Computed values

Crystal  Symmetry  System  Method  Calculated band gap [eV]  experiment
InI  Cmcm  (010) surface, 12.5 Å film  PBE0@PBE  2.43  -
tetragonal ZrO₂  -  (1 0 1)-oriented surface, 5.9 Å slab  DFT (LDA)  3.43  bulk ZrO2 (tetragonal, P42/nmc): band gap = 5.8 eV